Simulation summary

Task: estimate the r²SCAN result for TiIr (space group Cmcm).
Answer: first-neighbor distance r(Ti–Ir) 2.63 Å

Q: What does r²SCAN give for Ca2AgZn3Ge4 (space group P-4m2)?
A: The first-neighbor distance r(Zn–Ge) is 2.41 Å, the first-neighbor distance r(Ag–Ge) is 2.61 Å and the first-neighbor distance r(Ca–Ge) is 3.21 Å.

Q: What does r2SCAN+rVV10 give for rhombohedral In$_3$Te$_4$Y (space group R-3m)?
A: The first-neighbor distance r(In–Te) is 3.05 Å and the first-neighbor distance r(Y–Te) is 3.09 Å.

Task: estimate the r2SCAN+rVV10 result for La4SbP2Se (space group P2/m).
Answer: first-neighbor distance r(La–P) 3.00 Å, first-neighbor distance r(La–Se) 3.15 Å and first-neighbor distance r(La–Sb) 3.18 Å

Task: estimate the r²SCAN result for orthorhombic Cr$_4$Si$_5$Zr$_2$ (space group Ibam).
Answer: smallest silicon–silicon separation d$_{min}$ 2.34 Å, first-neighbor distance r(Cr–Si) 2.40 Å and first-neighbor distance r(Zr–Si) 2.65 Å

Q: What does r2SCAN+rVV10 give for triclinic C$_{19}$H$_{15}$NO$_3$S (space group P-1)?
A: The first-neighbor distance r(H–N) is 1.03 Å, the first-neighbor distance r(C–H) is 1.08 Å, the first-neighbor distance r(C–O) is 1.22 Å, the first-neighbor distance r(C–N) is 1.35 Å, the smallest carbon–carbon separation d$_{min}$ is 1.37 Å and the first-neighbor distance r(C–S) is 1.75 Å.

Q: What does r2SCAN+rVV10 give for tetragonal CoO$_2$Rb$_5$Se (space group P4/mmm)?
A: The first-neighbor distance r(Co–O) is 1.73 Å, the first-neighbor distance r(Rb–O) is 2.76 Å and the first-neighbor distance r(Rb–Se) is 3.65 Å.

Task: estimate the r²SCAN result for ScAu (space group Pm-3m).
Answer: first-neighbor distance r(Sc–Au) 2.93 Å

Task: estimate the r²SCAN result for monoclinic AgCu$_7$ (space group C2/m).
Answer: smallest copper–copper separation d$_{min}$ 2.48 Å and first-neighbor distance r(Cu–Ag) 2.60 Å

Task: estimate the r²SCAN result for cubic CPtSc$_3$ (space group Pm-3m).
Answer: first-neighbor distance r(Sc–C) 2.21 Å and first-neighbor distance r(Sc–Pt) 3.13 Å

Q: What does r²SCAN give for TiTa6Mo5 (space group Cmmm)?
A: The first-neighbor distance r(Ta–Mo) is 2.76 Å and the first-neighbor distance r(Ti–Ta) is 2.81 Å.

Q: What does r²SCAN give for hexagonal Co$_6$ScSi$_4$ (space group P-6m2)?
A: The first-neighbor distance r(Co–Si) is 2.26 Å and the first-neighbor distance r(Sc–Si) is 2.83 Å.

Q: What does r²SCAN give for tetragonal Ga$_4$NbTi$_5$ (space group P4/mmm)?
A: The first-neighbor distance r(Ti–Ga) is 2.74 Å and the first-neighbor distance r(Ti–Nb) is 2.82 Å.

Q: What does r2SCAN+rVV10 give for triclinic C$_{12}$H$_{12}$N$_{10}$NiO$_4$S$_2$ (space group P-1)?
A: The first-neighbor distance r(O–H) is 0.98 Å, the first-neighbor distance r(N–H) is 1.04 Å, the first-neighbor distance r(C–H) is 1.08 Å, the first-neighbor distance r(C–N) is 1.18 Å, the first-neighbor distance r(C–O) is 1.24 Å and the first-neighbor distance r(C–S) is 1.62 Å.

Q: What does r2SCAN+U give for orthorhombic FeGeLi$_2$O$_4$ (space group Pmn2$_1$)?
A: The first-neighbor distance r(Ge–O) is 1.76 Å, the first-neighbor distance r(Li–O) is 1.95 Å and the first-neighbor distance r(Fe–O) is 1.99 Å.

Q: What does r²SCAN give for NbV2Al (space group Fm-3m)?
A: The first-neighbor distance r(Nb–V) is 2.72 Å and the first-neighbor distance r(V–Al) is 2.72 Å.